Compound	Symmetry	Functional	Result
Sc2CuAu3	P4mm	r²SCAN	DOS(EF) (with SOC) 0.31 per eV per atom
Pt5Cu2	C2/c	r²SCAN	DOS(EF) (with SOC) 0.90 per eV per atom; cohesive energy including spin-orbit coupling 4.85 eV/atom
Sr2Rh3PdSn4	P-4m2	r²SCAN	DOS(EF) (with SOC) 0.67 per eV per atom
ZrMn6Ge5Sb	P-6m2	r²SCAN	DOS(EF) (with SOC) 0.34 per eV per atom
W3Cr	Fm-3m	r²SCAN	DOS(EF) (with SOC) 0.33 per eV per atom; cohesive energy including spin-orbit coupling 6.44 eV/atom
CrRh12Ir3	P4/mmm	r²SCAN	DOS(EF) (with SOC) 1.05 per eV per atom; cohesive energy including spin-orbit coupling 5.41 eV/atom
Y8Sn3Te4S	R-3m	r2SCAN+rVV10	DOS(EF) (with SOC) 0.27 per eV per atom
ZrPt2Au	I-4m2	r²SCAN	DOS(EF) (with SOC) 0.28 per eV per atom
ScHf3	Pmmn	r²SCAN	DOS(EF) (with SOC) 0.68 per eV per atom; cohesive energy including spin-orbit coupling 5.52 eV/atom
MnPd8Sn2	Immm	r²SCAN	DOS(EF) (with SOC) 0.34 per eV per atom
Pd2Ag2AuIn2	C2/m	r²SCAN	DOS(EF) (with SOC) 0.30 per eV per atom
Rb4Pa3Si4O17	C2/m	r²SCAN	DOS(EF) (with SOC) 0.37 per eV per atom
FeRu4Ir4	I4/mmm	r²SCAN	DOS(EF) (with SOC) 0.94 per eV per atom; cohesive energy including spin-orbit coupling 6.08 eV/atom
W2Cr3Ge	R-3m	r²SCAN	DOS(EF) (with SOC) 0.78 per eV per atom
Hf3NbAl8	R3m	r²SCAN	DOS(EF) (with SOC) 0.43 per eV per atom; cohesive energy including spin-orbit coupling 4.90 eV/atom
Ni5Ir	C2/m	r²SCAN	DOS(EF) (with SOC) 1.13 per eV per atom; cohesive energy including spin-orbit coupling 4.87 eV/atom
Sc3PtGe3	C2/m	r²SCAN	DOS(EF) (with SOC) 0.42 per eV per atom
Nb2WRh9	P4/mmm	r²SCAN	DOS(EF) (with SOC) 0.52 per eV per atom; cohesive energy including spin-orbit coupling 6.10 eV/atom
TiTaW14	Cmmm	r²SCAN	DOS(EF) (with SOC) 0.34 per eV per atom; cohesive energy including spin-orbit coupling 7.46 eV/atom
CuAu6Sb	P4/mmm	r²SCAN	DOS(EF) (with SOC) 0.33 per eV per atom
BaIr2Al9	P6/mmm	r²SCAN	DOS(EF) (with SOC) 0.12 per eV per atom
ScPt6Zn5	Cmmm	r²SCAN	DOS(EF) (with SOC) 0.26 per eV per atom; cohesive energy including spin-orbit coupling 4.26 eV/atom
La2Ag3Au4	Fmmm	r²SCAN	DOS(EF) (with SOC) 0.57 per eV per atom
MgTi5Ir6	Immm	r²SCAN	DOS(EF) (with SOC) 0.76 per eV per atom; cohesive energy including spin-orbit coupling 6.16 eV/atom
La3GaSn6	Cmmm	r²SCAN	DOS(EF) (with SOC) 0.57 per eV per atom
Au8Zn	Immm	r²SCAN	DOS(EF) (with SOC) 0.31 per eV per atom
PtGe4	Ccce	r²SCAN	DOS(EF) (with SOC) 0.15 per eV per atom
Ni5SiBi	P4/mmm	r²SCAN	DOS(EF) (with SOC) 0.50 per eV per atom
WCrFe	Imma	r²SCAN	DOS(EF) (with SOC) 0.86 per eV per atom; cohesive energy including spin-orbit coupling 4.99 eV/atom
Mg6Pd5Au	Cmmm	r²SCAN	DOS(EF) (with SOC) 0.35 per eV per atom
HfNb2P	Cmcm	r²SCAN	DOS(EF) (with SOC) 0.40 per eV per atom; cohesive energy including spin-orbit coupling 6.38 eV/atom
YPt2B	P6_222	r²SCAN	DOS(EF) (with SOC) 0.17 per eV per atom; cohesive energy including spin-orbit coupling 6.22 eV/atom